DFT results

AgF4 (P21/c, No. 14)
functional: GGA-PBE
max. atomic moment: 0.07 μ_B
μ_0M_s: 0.03 T
spin polarization ratio at the Fermi energy (absolute value): 66 %
energy advantage of parallel spin alignment over the best alternative arrangement: 3 meV per magnetic atom

Na5Ni3O8 (C2/m)
functional: r²SCAN
remark: the magnetic order is undecided
max. atomic moment: 0.88 μ_B

Cs2AgCl4 (P4/mmm, No. 123)
functional: HSE
max. atomic moment: 0.39 μ_B
μ_0M_s: 0.00 T
energy advantage of parallel spin alignment over the best alternative arrangement: -4 meV per magnetic atom

Li9Mg7N8 (F-43m)
functional: r²SCAN
remark: the magnetic order is undecided
max. atomic moment: 0.15 μ_B
μ_0M_s: 0.04 T
spin polarization ratio at the Fermi energy (absolute value): 60 %
energy advantage of parallel spin alignment over the best alternative arrangement: 3.7 meV per magnetic atom

BaFe2Ge2 (I4/mmm, No. 139)
functional: r²SCAN
max. atomic moment: 2.77 μ_B
μ_0M_s: 0.00 T
spin polarization ratio at the Fermi energy (absolute value): 0.0 %
energy advantage of parallel spin alignment over the best alternative arrangement: -96.6 meV per magnetic atom

NaEuAs (P-62m)
functional: r²SCAN
max. atomic moment: 6.90 μ_B
μ_0M_s: 1.05 T
spin polarization ratio at the Fermi energy (absolute value): 100 %
energy advantage of parallel spin alignment over the best alternative arrangement: 3 meV per magnetic atom

MgCrV2O6 (R3, No. 146)
functional: r²SCAN
max. atomic moment: 2.31 μ_B
μ_0M_s: 0.00 T
spin polarization ratio at the Fermi energy (absolute value): 100 %
energy advantage of parallel spin alignment over the best alternative arrangement: -17 meV per magnetic atom

Li2AgF6 (P42/mnm, No. 136)
functional: r²SCAN
max. atomic moment: 0.39 μ_B
μ_0M_s: 0.00 T
energy advantage of parallel spin alignment over the best alternative arrangement: -26 meV per magnetic atom